O1 Rb2 Se2 Zn2 in C2/m, uniaxial strain ε = +1% along [100] by PET-OMat-S+D3(BJ) (machine-learned potential) => mean atomic volume 23.9 Å3/atom
Na2LaBiS4 in P2/m, +1.5% uniaxial strain along [100] by PBEsol => frequency of the lowest Γ-point optical mode (negative values denote imaginary frequencies) 54.60 cm⁻¹, average high-frequency dielectric constant 6.620, orientationally averaged refractive index in the long-wavelength limit 2.573
Br1 Ca1 O1 in C2/m by HSE06+D3 => length of lattice vector a 6.342 Å, unit cell dimension b 4.437 Å, c 9.470 Å, density 3.417 g/cm³, mean nearest-neighbor separation 2.245 Å, β (conventional cell) 97.31 °
zinc-blende MgSe in F-43m, +2.4% biaxial strain in the (001) plane by LDA => mean atomic volume 25.6 Å3/atom
V2RhPt in P4/mmm by r2SCAN => length of lattice vector a 3.813 Å, c 3.766 Å, density 12.13 g/cm³, mean nearest-neighbor separation 2.680 Å, average distance from V to its 12 nearest neighbors 2.685 Å
Y5InN6 in P2/m, +1.6% biaxial strain in the (010) plane by PET-OMat-S (machine-learned potential) (remark: without LO-TO splitting) => highest-frequency Γ mode without LO–TO splitting 537 cm⁻¹
Ga5 In1 Sb6 in P3m1 by PBEsol => bulk modulus B0 49 GPa
Al2 N1 P1 in Pmn2_1 by r2SCAN+D4 (remark: doubtful) => conduction-band effective mass 0.36 m_e
Ag5Pt in Pmmm by PBEsol => mean atomic volume 16.3 Å3/atom
H1 I1 Te1 Ti1 in R3m, at the lattice parameters of TiSeHI by TASK => calculated minimum direct band gap 1.738 eV
I6 V1 Zr1 in P-31m, at 4 GPa by HSE06+D3(BJ) (remark: not the ground state) => largest atomic spin magnetic moment 2.525 μ_B
Pb2 S1 Sn1 Te2 in P3m1, at 6 GPa by HSE06 => calculated VBM–CBM gap 0.44 eV
V4N2PAs in P-6m2 by MACE-MPA-0 (machine-learned potential) => mean atomic volume 11.0 Å3/atom
B1 Co2 Ga2 La1 in P4/mmm, under +1.12% shear between [100] and [001] by PET-OMat-S (machine-learned potential) (remark: without LO-TO splitting) => highest-frequency Γ mode without LO–TO splitting 528 cm⁻¹
I2 K1 in P-1 by r2SCAN => mean atomic volume 48.2 Å3/atom
Co3Al in Fm-3m by PBEsol (remark: without LO-TO splitting) => highest-frequency Γ mode without LO–TO splitting 360 cm⁻¹
TiCu4 in I4/m by LDA => density of states N(E) averaged over approximately EF ± 0.2 eV 0.527 states/eV per atom
NiAu in P4/nmm, at 2 GPa by PET-OMat-S (machine-learned potential) (remark: without LO-TO splitting) => highest-frequency Γ mode without LO–TO splitting 238 cm⁻¹
In5GaS8 in I-4, +2% uniaxial strain along [110] by PBEsol => frequency of the lowest Γ-point optical mode (negative values denote imaginary frequencies) 23.28 cm⁻¹
ordered Sn0.25Ge0.125Si0.625 in P-42m by SevenNet-0 (machine-learned potential) => bulk modulus B0 65 GPa
Ba1 Ca1 N2 Pt2 in P-4m2 by LDA => mean atomic volume 17.8 Å3/atom
ordered V3Sn0.5Ge0.5 in Pm-3 by PBEsol => ΔHf -0.24 eV/atom
ScIn2AlN4 in Cmmm by OFR2 => conduction-band effective mass 0.16 m_e
N1 S2 in Im-3 by LDA => frequency of the lowest Γ-point optical mode (negative values denote imaginary frequencies) -28.05 cm⁻¹
ordered Ga0.4Al0.6N in Imm2, at 15 GPa by PET-OMat-S (machine-learned potential) => mean atomic volume 10.3 Å3/atom
Ba4Se3SI4 in C2 by PBEsol => polycrystalline longitudinal sound velocity 2.616 km s⁻¹, polycrystalline shear wave velocity 1.356 km s⁻¹, Debye temperature ΘD from the average sound velocity 135.7 K
Ba1 N2 Zn2 in P-3m1 by BEEF-vdW => frequency of the lowest Γ-point optical mode (negative values denote imaginary frequencies) 91.32 cm⁻¹
Ba3 O7 Sr4 in Immm, uniaxial strain ε = -3.6% along [001] by r2SCAN (remark: without LO-TO splitting) => highest-frequency Γ mode without LO–TO splitting 450 cm⁻¹
Cu2 Y3 Zn1 in P4/mmm by r2SCAN => density of states N(E) averaged over approximately EF ± 0.2 eV 0.628 states/eV per atom, direction-averaged ωp 4.293 eV, unscreened plasma energy in the basal plane 4.418 eV, ωp ∥ c 4.033 eV, (ρλ)_avg over directions 13.77 10⁻¹⁶ Ω m², (ρλ)_ab 12.87 10⁻¹⁶ Ω m²
PbNbO3 in Pm-3m by MACE-MPA-0 (machine-learned potential) => mean atomic volume 14.0 Å3/atom
Ag1 Na1 S1 in F-43m by r2SCAN => conduction-band effective mass 0.13 m_e
Be4 Cs1 P3 in P4/mmm by HSE06 => length of lattice vector a 3.667 Å, c 10.09 Å, density 3.205 g/cm³, mean nearest-neighbor separation 2.358 Å, minimum first-shell coordination distance d_min of Be 2.159 Å, distance from beryllium to the furthest atom in its first coordination sphere 2.792 Å